DFT results

At the DFT-r2SCAN level, GeAs2Te4 (space group R-3m, no. 166) shows an electron-phonon coupling strength calculated with r2SCAN at a hole concentration of 0.1 per atom of 0.67, a logarithmic average phonon frequency ω_log at 0.1 holes per atom in r2SCAN of 9.0 meV, a r2SCAN-based critical temperature for superconductivity in anisotropic theory under p-type doping of 0.1 holes per atom of 3.2 K and a SC transition temperature (r2SCAN, hole-doped, 0.1 h⁺/atom) of 3.0 K. At the DFT-r2SCAN level, Be3In2Te4 (space group I-4m2, no. 119) (without spin polarization) shows a calculated band gap of 0.00 eV. At the DFT-r2SCAN level, Al4B6O15 (space group R3) (remark: without LO-TO splitting) shows a maximum zone-center phonon frequency (no LO-TO splitting) of 1420 cm^-1. According to DFT-PBEsol, the (011) face of Ni12B3P (space group Pm, no. 6) (without spin polarization) has an E_surf of 2.41 J/m^2. According to AMSET without the carriers' screening of phonons (r²SCAN's bands fitted to HSE06's, with spin-orbit coupling), ZnSb2 (space group P2_1/c, no. 14) (temperature: 600, bands: hse06, carriers: electrons, doping: 19) has a polar optical phonon scattering rate of electrons in the pure crystal at 600 K of 15.5 per ps and a Seebeck coefficient calculated with AMSET at 600 K and an electron concentration of 10¹⁹ cm⁻³ of -354 μV K⁻¹. At the DFT-HSE06 level, AgPa3N4S2 (space group P-3m1, no. 164) shows a calculated minimum direct band gap of 2.69 eV, a calculated band gap including spin-orbit coupling of 2.47 eV, a crystal density of 9.38 g/cm^3 and a decomposition energy (negative if stable) of 15 meV/atom. At the DFT-r2SCAN level, Na7Ca2Pd (space group P4/nmm, no. 129) shows a V/N of 34.3 Å³/atom. According to DFT-r2SCAN, the (0001) face of Lu2NiB3C3Bi (space group R3, no. 146) (without spin polarization) has an E_surf of 1.36 J/m^2. At the r²SCAN+rVV10 level, In4Te2S (space group P21212) shows a calculated band gap of 0.56 eV. According to DFT-r2SCAN, the (01-12) face of LaAl2Si2 (space group P-3m1, no. 164) has a work function φ of 4.08 eV. At the PBEsol, with HSE06's band energies level, wurtzite BeTe (carriers: electrons) shows an electron mobility along the highest-mobility axis (full matrix elements) of 280 cm2/V·s, an in-plane (basal) mobility of electrons in a uniaxial crystal of 280 cm2/V·s, a μe ∥ c in a uniaxial crystal of 80 cm2/V·s, an electron weighted mobility μw (mobility × DOS mass^(3/2)) of 340 cm2/V·s, an electron transport relaxation time τe of 44 fs and a magnitude of the Seebeck coefficient at an electron concentration of 10¹⁸ cm⁻³ in that model of 480 μV K⁻¹. According to DFT-r2SCAN, Sc2V11Ni3 (space group P4/mmm, no. 123) has a maximum atomic magnetic moment μ_max of 1.15 μB, a μ_0M_s of 0.00 T, an abs(P(EF)) of 0.00 % and a min(E_non-FM) − EFM of -10.8 meV per magnetic atom.